{"formula": "BaSrBiInO6", "sg": "P4_2/nnm", "xc": "HSE06", "calculated band gap [eV]": 1.7}